DFT results

According to DFT (r2SCAN), the (010) surface of SrYAgSTe2 [Cmcm] (14.3 Å film) has a VBM depth below vacuum of 3.6 eV.
According to HSE06+D3, a sheet of TeSe2 [C2/m, monoclinic] (1 layer) has a VBM depth below vacuum of 5.7 eV.
At the HISS level, the (10-11) surface of SrAg2Te2 [P-3m1] (7.1 Å film) shows a VBM depth below vacuum of 5.2 eV.
At the r2SCAN+rVV10 level, a sheet of SnBr2 [P-3m1] (2 layers) shows a VBM depth below vacuum of 6.5 eV.
At the HISS level, a sheet of TiMo2S5Se [Cm, monoclinic] (2 layers) (remark: doubtful: this k-mesh is coarse for a metal) shows a VBM depth below vacuum of 6.6 eV.
At the HSE12 level, a sheet of NiO2 [R-3m, rhombohedral] (1 layer) shows a VBM depth below vacuum of 10.2 eV.
According to r2SCAN+D4, a sheet of Ag2CdP2S6 has a VBM depth below vacuum of 6.3 eV.
According to DFT (r2SCAN), RbMnVCl6 (11-20) [P312, trigonal] (9.5 Å film) (remark: doubtful: the cells may differ in a second way, such as a distortion that only some of them made, so their differences needn't come from the stated change) has a VBM depth below vacuum of 6.3 eV.